Compound & Symmetry & Case & Theory & Density of states within about 0.4 eV of the Fermi level [states/eV per atom] \\
\hline
ordered NbS$_{0.5}$Se$_{1.5}$ & P3m1 & neutral niobium-site vacancy (next to 6 Se), 24-atom cell & DFT (PBE) & 0.578 \\